formula, space group, case, method, result
Pd2Mo, I4/mmm, fixed TaPd2 cell, r2SCAN meta-GGA, "density of states within about 0.2 eV of the Fermi level 0.918 states/eV per atom; mean Fermi velocity 2.020 10⁵ m/s; Drude plasma energy (mean over directions) 2.808 eV; Drude plasma energy (in the basal plane) 2.541 eV; Drude plasma energy (along c) 3.276 eV; resistivity times mean free path, ρλ (mean over directions) 18.52 10⁻¹⁶ Ω m²"
GeSi7C2, R3m, -2% biaxial strain in the (0001) plane, OFR2, calculated band gap 0.00 eV